Computed values

| formula | symmetry | case | functional | remark | result | measured |
|---|---|---|---|---|---|---|
| magnesium and tantalum co-doped AlN, hexagonal BN-like polymorph with planarity enforced, 25% and 12.5% of cation sites respectively | - | clamped to the wurtzite phase's (0001) plane at +1% biaxial strain, one quasi-random Al30Mg12Ta6N48 cell | LDA | not checked against measurements | unit-cell edge length a 3.233 Å; c-axis length 4.364 Å | - |
| wurtzite-structure Al0.67Sc0.33N with 8.33% of its cation sites occupied by In | - | stress-free, one quasi-random Al28Sc16In4N48 cell | PBEsol | not checked against measurements | unit-cell edge length a 3.296 Å; c-axis length 5.061 Å | - |
| wz-GaN:Ca,Ta with 16.7% Ca and 8.33% Ta as percentages of all cation sites | - | stress-free, one quasi-random Ga36Ca8Ta4N48 cell | r2SCAN | not checked against measurements | unit-cell edge length a 3.309 Å; c-axis length 5.293 Å | - |
| GaN:Ca (rock salt, 12.5 cation% Ca, 4.17% of N sites vacant for charge compensation) | - | stress-free, one quasi-random Ga42Ca6N46 cell | LDA | not checked against measurements | unit-cell edge length a 4.371 Å | - |
| wurtzite GaN with Nd on 33.3% of the cation sites | - | stress-free, one quasi-random Ga32Nd16N48 cell | r2SCAN | not checked against measurements | unit-cell edge length a 3.433 Å; c-axis length 5.459 Å | - |
| Sc-doped layered hexagonal AlN (16.7% of cation sites, layers held flat) | - | clamped to the wurtzite phase's (0001) plane at 0% biaxial strain, one quasi-random Al40Sc8N48 cell | LDA | not checked against measurements | unit-cell edge length a 3.163 Å; c-axis length 4.381 Å | - |
| nickel-doped HfO2 in the polar Pca2_1 phase, Ni on 6.25% of cation sites with compensating V_O on 3.12% of O sites | - | stress-free, one quasi-random Hf30Ni2O62 cell | HSE06 | not checked against measurements | unit-cell edge length a 5.224 Å; b lattice parameter 5.035 Å; c-axis length 5.075 Å | - |
| polar orthorhombic (Pca21) Hf0.5Zr0.5O2 with Sn on 12.5% of the cation sites | - | stress-free, one quasi-random Hf14Zr14Sn4O64 cell | LDA | not checked against measurements | unit-cell edge length a 5.206 Å; b lattice parameter 4.994 Å; c-axis length 5.020 Å | - |
| the 180° domain wall on (10-10) in wurtzite Al0.667Gd0.333N | - | the zigzag inversion boundary IDB*, one random arrangement of 216 sites | r2SCAN+rVV10 | - | a_single-domain 3.357 Å; monodomain lattice parameter c 5.209 Å | - |
| polar orthorhombic (Pca21) ZrO2 with Ce on 12.5% of the cation sites | - | (001) film at -2% biaxial strain, one quasi-random Zr28Ce4O64 cell | LDA | not checked against measurements | unit-cell edge length a 5.138 Å; b lattice parameter 4.967 Å; c-axis length 5.171 Å | - |
| chromium-doped zinc blende AlN, 41.7 at.% on the cation sublattice | - | stress-free, one quasi-random Al28Cr20N48 cell | r2SCAN | not checked against measurements; an electronic state is unsure | unit-cell edge length a 4.417 Å | - |
| Sc-doped layered hexagonal GaN (16.7% of cation sites, layers held flat) | - | clamped to the wurtzite phase's (0001) plane at +2% biaxial strain, one quasi-random Ga40Sc8N48 cell | r2SCAN | not checked against measurements | unit-cell edge length a 3.307 Å; c-axis length 4.807 Å | - |
| Li2IrGa | F-43m | - | RPBE | - | lattice parameter along the a axis 6.048 Å | - |
| wz-GaN:Mg,Hf with 16.7% Mg and 16.7% Hf as percentages of all cation sites | - | stress-free, one quasi-random Ga32Mg8Hf8N48 cell | r2SCAN+rVV10 | not checked against measurements | unit-cell edge length a 3.278 Å; c-axis length 5.208 Å | - |
| wurtzite Al0.75Sc0.25N with La on 2.08% of the cation sites | - | stress-free, one quasi-random Al35Sc12LaN48 cell | LDA | not checked against measurements | unit-cell edge length a 3.216 Å; c-axis length 4.976 Å | - |
| rhodium | Fm-3m | under a constant hydrostatic tension of 2 GPa | RPBE | - | lattice parameter along the a axis 3.864 Å | Rh (fcc, Fm-3m) at ambient pressure: a = 3.82 Å |